Computed values

Calculations on AgInSn in P6$_{3}$mc with DFT-PBEsol yield an electronic density of states near the Fermi level (within about 0.2 eV) of 0.444 states/eV per atom, a direction-averaged Drude plasma frequency of 7.192 eV, an ω$_{p}$ (basal plane) of 7.357 eV, a bare c-axis plasma frequency ω$_{p}$,c of 6.852 eV, a direction-averaged ρλ of 10.15 10⁻¹⁶ Ω m² and a basal-plane resistivity scaling figure of merit (ρ$_{0λ}$) of 9.993 10⁻¹⁶ Ω m².
Calculations on Cu3Au-type TiPt$_{3}$ with r²SCAN+rVV10 yield an electronic density of states near the Fermi level (within about 0.2 eV) of 0.356 states/eV per atom and a Fermi-surface average of v$_{F}$ of 2.856 10⁵ m/s.
Calculations on Co$_{3}$NiAl$_{4}$ in Im-3m with DFT-HSE06 yield an electronic density of states near the Fermi level (within about 0.2 eV) of 0.252 states/eV per atom, a spin polarisation in the vicinity of the Fermi level of -2.69 % and a largest single-site spin moment (m$_{max}$) of 1.279 Bohr magnetons.
Calculations on Fe$_{2}$Ga$_{2}$S$_{5}$ in P-3m1 (uniaxial strain ∥ [11-20]: +2.4%) with rMS-RPBEl (remark: not the ground state) yield an electronic density of states near the Fermi level (within about 0.2 eV) of 0.193 states/eV per atom, a spin polarisation in the vicinity of the Fermi level of -20.44 % and a largest single-site spin moment (m$_{max}$) of 3.491 Bohr magnetons.
Calculations on tin(II) selenide (SnSe) in Fmm2 (external pressure of 2 GPa) with DFT-HSE06 yield an electronic density of states near the Fermi level (within about 0.2 eV) of 0.045 states/eV per atom.
Calculations on SrAuSb in P-6m2 with r²SCAN+SOC yield an electronic density of states near the Fermi level (within about 0.2 eV) of 0.121 states/eV per atom.
With DFT-PBEsol, we obtain for Sc$_{2}$Ir$_{3}$Ga in R-3m an electronic density of states near the Fermi level (within about 0.2 eV) of 0.654 states/eV per atom, a Hill shear modulus of 80.07 GPa, a Hill Young's modulus E$_{H}$ of 212.0 GPa, a C$_{11}$ of 345.5 GPa, a C$_{12}$ of 126.1 GPa and a C$_{13}$ of 134.6 GPa.
With rev-vdW-DF2, we obtain for Ta$_{2}$Au in I4/mcm an electronic density of states near the Fermi level (within about 0.2 eV) of 0.742 states/eV per atom.
With optB88-vdW, we obtain for ZrHfMo in I4mm (using the ZrNbMo cell parameters) an electronic density of states near the Fermi level (within about 0.2 eV) of 1.463 states/eV per atom and a Fermi-surface average of v$_{F}$ of 3.144 10⁵ m/s.
With DFT-PBEsol, we obtain for IrPdSi$_{2}$ in Pmn2$_{1}$ an electronic density of states near the Fermi level (within about 0.2 eV) of 0.178 states/eV per atom, a Hill shear modulus of 98.81 GPa, a Hill Young's modulus E$_{H}$ of 255.8 GPa, an isotropic Poisson ratio (VRH) of 0.294, a longitudinal acoustic velocity (polycrystalline average) of 5.734 km s⁻¹ and a transverse acoustic velocity v$_{T}$ in polycrystalline form of 3.096 km s⁻¹.
Calculations on PdNi2Al in P4/mmm (-1% uniaxial strain along [001]) with DFT-r2SCAN yield an electronic density of states near the Fermi level (within about 0.2 eV) of 0.601 states/eV per atom, a Fermi-surface average of v$_{F}$ of 3.288 10⁵ m/s, a spin polarisation in the vicinity of the Fermi level of -64.65 %, a largest single-site spin moment (m$_{max}$) of 0.444 Bohr magnetons, an energy difference ΔE with respect to the unstrained lattice of 0.562 meV atom⁻¹ and a uniaxial stress (+ tensile, − compressive) of -1.483 GPa.
Calculations on TaNi$_{6}$Sn in P4/mmm with LDA (VWN) yield an electronic density of states near the Fermi level (within about 0.2 eV) of 0.584 states/eV per atom.
Calculations on MgRh$_{2}$B$_{2}$ in I4/mmm (using the MgCo$_{2}$B$_{2}$ cell parameters) with r²SCAN+rVV10 yield an electronic density of states near the Fermi level (within about 0.2 eV) of 0.197 states/eV per atom.
With HISS, we obtain for Sn$_{2}$SiGe$_{2}$ in R3m (external pressure of 8 GPa) an electronic density of states near the Fermi level (within about 0.2 eV) of 0.069 states/eV per atom.
Calculations on Ni$_{3}$Zn$_{3}$Ga in R-3m with HISS (remark: doubtful) yield an electronic density of states near the Fermi level (within about 0.2 eV) of 0.243 states/eV per atom.
Calculations on TiTaSi$_{2}$ in P2/m (using the TiTaAl$_{2}$ cell parameters) with DFT-HSE06 yield an electronic density of states near the Fermi level (within about 0.2 eV) of 0.648 states/eV per atom and a Fermi-surface average of v$_{F}$ of 4.978 10⁵ m/s.
Calculations on Ni$_{5}$Al in Cmmm with DFT (LDA) yield an electronic density of states near the Fermi level (within about 0.2 eV) of 1.310 states/eV per atom, a spin polarisation in the vicinity of the Fermi level of -27.36 % and a largest single-site spin moment (m$_{max}$) of 0.198 Bohr magnetons.
Calculations on YMgGa in P6$_{3}$mc (external pressure of 4 GPa) with r²SCAN+SOC yield an electronic density of states near the Fermi level (within about 0.2 eV) of 0.302 states/eV per atom.
Calculations on AgTeF$_{6}$ in Fm-3m with DFT (LDA) yield an electronic density of states near the Fermi level (within about 0.2 eV) of 0.167 states/eV per atom.
Calculations on gallium sesquisulfide (Ga$_{2}$S$_{3}$) in R-3c (using the Sc$_{2}$S$_{3}$ cell parameters) with DFT-PBEsol yield an electronic density of states near the Fermi level (within about 0.2 eV) of 0.114 states/eV per atom.
Calculations on NbSiSb in P4/nmm with r²SCAN+SOC yield an electronic density of states near the Fermi level (within about 0.2 eV) of 0.157 states/eV per atom.
Calculations on LaZnAl in P4/nmm with optB88-vdW yield an electronic density of states near the Fermi level (within about 0.2 eV) of 0.839 states/eV per atom.
Calculations on TaW2Nb2 in I4/mmm with DFT-PBEsol yield an electronic density of states near the Fermi level (within about 0.2 eV) of 0.816 states/eV per atom, a Hill shear modulus of 66.64 GPa, a Hill Young's modulus E$_{H}$ of 182.8 GPa, a C$_{11}$ of 368.9 GPa, a C$_{12}$ of 171.3 GPa and a C$_{13}$ of 173.7 GPa.
With DFT-PBEsol, we obtain for Sc4In2N in I4/mmm an electronic density of states near the Fermi level (within about 0.2 eV) of 0.703 states/eV per atom, a C$_{11}$ of 161.3 GPa, a C$_{12}$ of 43.68 GPa, a C$_{13}$ of 45.08 GPa, a C$_{33}$ of 141.9 GPa and a C$_{44}$ of -3.82 GPa.